Crystal, Symmetry, Case, Theory, Remark, Result
CaPb2Sb2, P-3m1, -, PET-MAD-S 1.6 (machine-learned potential), -, frequency of the lowest Γ-point optical mode (negative values denote imaginary frequencies) 44.12 cm^-1
LiMg6MnO8, P4/mmm, +2% biaxial strain in the (100) plane, PBE, "doubtful: the average over energy may be far from the value at the Fermi level itself, and can even change the other way", spin polarisation of the electronic states near the Fermi level 88.33 %
samarium monotelluride (SmTe), No. 194, started as NiAs type, PBE, -, average DOS within approximately ±0.2 eV of the Fermi level 3.617 states/eV per atom; ⟨vF⟩ 0.297 10⁵ m/s; spin polarisation of the electronic states near the Fermi level 99.09 %; largest local magnetic moment (spin contribution) 5.747 μ_B
HfTiNbWN4, P2/m, -, PBEsol, -, cell volume per atom 10.3 Å3/atom